Calculated properties

Y2Ba3O5F2 [#139] by r2SCAN → ab-plane effective electron mass 0.52 m_0, electron effective mass along the c axis 0.65 m_0
KAgCo2Cl6 [C2/c] by r2SCAN+U+rVV10 shifted to the HSE06 gap → static refractive index n(0) 1.76, high-frequency dielectric constant 3.10, refractive index at 589 nm 1.80, birefringence Δn at long wavelengths 0.047, Δn at 589 nm 0.059, V-number 28